Calculated properties

With AM05, we obtain for MgCuO2 (space group P-6m2) a DOS at EF of 0.470 states/eV per atom, a mean magnitude of the group velocity on the Fermi surface of 2.834 10⁵ m/s, a degree of spin polarisation around EF of 19.21 % and a max. atomic spin moment ms of 0.214 Bohr magnetons.
With RPBE, we obtain for Pb3Ge5 (space group Cm) (on the lattice of Sn3Ge5) a DOS at EF of 0.165 states/eV per atom.
With GGA-PBEsol, we obtain for rock-salt titanium carbide (space group Fm-3m, No. 225) (biaxial ε∥ = +2%, (111) plane) a DOS at EF of 0.156 states/eV per atom, an elastic strain energy of 12.70 meV per atom and a ⟨σ∥⟩ (tension positive) of 10.18 GPa.
Calculations on orthorhombic NiPtPdMn (space group Pmmm, No. 47) with LDA yield a DOS at EF of 0.985 states/eV per atom, a mean magnitude of the group velocity on the Fermi surface of 3.030 10⁵ m/s, a degree of spin polarisation around EF of -0.86 % and a max. atomic spin moment ms of 3.508 Bohr magnetons.
With rev-vdW-DF2, we obtain for orthorhombic InCd (space group Cmmm, No. 65) a DOS at EF of 0.424 states/eV per atom.
With GGA-PBE, we obtain for orthorhombic Sn8HgAu (space group C222, No. 21) (remark: doubtful) a DOS at EF of 0.334 states/eV per atom.
With GGA-PBEsol, we obtain for Zn2SbI (space group P-6m2) (at 0.5 GPa) a DOS at EF of 0.312 states/eV per atom and a mean magnitude of the group velocity on the Fermi surface of 7.074 10⁵ m/s.
With LDA, we obtain for tetragonal Ni2CoMgC (space group P4/mmm, No. 123) (strained +4.5% in shear between [100] and [001]) a DOS at EF of 0.729 states/eV per atom, an elastic strain energy of 5.408 meV per atom and a stress in shear of 3.590 GPa.
Calculations on trigonal ReSSe (space group P-3m1, No. 164) with r2SCAN+rVV10 yield a DOS at EF of 0.619 states/eV per atom.
With GGA-PBE, we obtain for orthorhombic Ni2GeSi (space group Pmc21, No. 26) (biaxial ε∥ = -3%, (001) plane) a DOS at EF of 0.261 states/eV per atom.
With GGA-PBEsol, we obtain for BaSrW2O6 (space group P4/mmm) a DOS at EF of 0.316 states/eV per atom.
Calculations on hexagonal Sn4AlInAs2 (space group P-6m2, No. 187) with GGA-PBEsol (remark: doubtful) yield a DOS at EF of 0.517 states/eV per atom.